DFT results

| formula | symmetry | case | functional | remark | equilibrium activation energy for diffusion by the Mo vacancy mechanism, relative to its most stable site (Mo-rich limit) [eV] | activation energy for Mo-vacancy-mediated diffusion at equilibrium under P-rich conditions, referenced to the most stable site [eV] |
|---|---|---|---|---|---|---|
| MoP | P-6m2 | dissolved La, rich limits set by the pure elements or spontaneous vacancies, ignoring other compounds | PBEsol on r²SCAN geometries | the same calculation in r2SCAN missed its lab check; this route is in doubt | 6.06 | 4.53 |